Calculated properties

chalcopyrite AgInS2 (I-42d), -1% uniaxial strain along [100] | GGA-PBEsol | calculated min. direct gap 0.262 eV; vs measured: unstrained AgInS2 (chalcopyrite, I-42d): band gap 1.9 eV (direct, at unspecified low temperature, electroreflectance)
Cs2PdF6 (P-3m1, No. 164), under an applied pressure of 10 GPa | r²SCAN | calculated min. direct gap 2.848 eV
Al4P3As (I-42m), +1.2% uniaxial strain along [001] | r²SCAN | avg. transverse strain εT -0.385 %
Sr2LaNbO6 (I4/m, No. 87) | r2SCAN+D3(BJ) | cell volume per atom 15.1 Å^3/atom
ordered PtSe0.5S0.5 (Fmmm, No. 69) | DD-r2SCANH | calculated min. direct gap 1.021 eV
BeCu2Br4 (I-42m, No. 121) | SCAN+rVV10 | E_f -0.82 eV atom⁻¹
Lu4Si3GeS4 (I-42m) | optB86b-vdW (remark: doubtful: it includes the strain energy of another functional's geometry) | LuGeS–LuSiS mixing energy (P4/nmm endmembers as reference) 3.936 meV per atom
HfZr3C (Pm-3m, No. 221) | LDA | lowest zone-center optical phonon frequency (negative if imaginary) 136.4 1/cm
NbAl3 (P4/mmm, No. 123) | r²SCAN | cell volume per atom 16.4 Å^3/atom
NbCu (Pmmn, No. 59) | GGA-PBEsol | lowest zone-center optical phonon frequency (negative if imaginary) 123.0 1/cm | electron-phonon mass enhancement parameter λ 0.603 | average distance an electron travels between collisions at room temperature 4.543 nm
LaY2TiO (P4/mmm) | GGA-PBEsol | N(E) within ~0.2 eV of EF 1.180 states/eV per atom | Voigt–Reuss–Hill shear modulus 44.06 GPa | Hill-averaged Young's modulus 111.3 GPa | stiffness matrix element C11 127.8 GPa | stiffness matrix element C12 69.41 GPa | stiffness matrix element C13 45.00 GPa
CaNiC (P42/mmc, No. 131), in the unit cell of CaNiN | r²SCAN | calculated bandgap energy 0.00 eV
Sc2YN3 (P-3m1, No. 164) | GGA-PBEsol (remark: without LO-TO splitting) | highest optical phonon frequency at Γ 615 1/cm
Sc4Al3GaO12 (P-1) | r²SCAN | calculated bandgap energy 5.24 eV
Au2GeTe3 (Cmc21) | r2SCAN+D3(BJ) (remark: doubtful: the cells may differ in a second way, such as a distortion that only some of them made, so their differences needn't come from the stated change) | calculated density 7.860 g cm⁻³ | mean nearest-neighbor separation 2.641 Å | length of lattice vector a 13.10 Å | b 7.571 Å | lattice constant c 7.239 Å | average distance from the Ge site to its 4 nearest neighbors 2.644 Å
KZn4P2As (P4/mmm, No. 123) | r²SCAN | mh* (harmonic average over directions) 0.566 mₑ
CuSiO3 (Pmma, No. 51), (001)-plane biaxial strain: +0.5% | SevenNet-0+D3(BJ) (machine-learned potential) (remark: not the ground state) | lowest zone-center optical phonon frequency (negative if imaginary) 54.56 1/cm
Ba3CaTe4 (Cmmm) | mBEEF | mh* (harmonic average over directions) 0.459 mₑ
ordered Si0.5Sn0.5 (Imm2, No. 44) | GFN1-xTB (tight binding) | cell volume per atom 28.7 Å^3/atom
Ba2HfOS3 (Immm, No. 71) | LAK | E_f -2.64 eV atom⁻¹
BaMgAg2V2O8 (P-3, No. 147) | HSE06+BSE | ground-state direct-exciton binding energy 0.991 eV | lowest optically allowed excitonic transition energy 3.761 eV | index of refraction n at a wavelength of 589 nm accounting for electron-hole attraction 2.167
CaLaLuZn (I4/mmm, No. 139) | GGA-PBEsol | stiffness matrix element C33 46.04 GPa | stiffness matrix element C44 25.46 GPa | Poisson's ratio from the Hill-averaged bulk and shear moduli 0.234 | longitudinal sound speed in the polycrystalline material 3.265 km/s | vt (polycrystal) 1.924 km/s | θD^el 206.0 K
Sr3CaTa2O9 (P-3m1) | r2SCAN+D3(BJ) | cell volume per atom 13.9 Å^3/atom
zinc-blende GaSb | GGA-PBEsol | cell volume per atom 28.5 Å^3/atom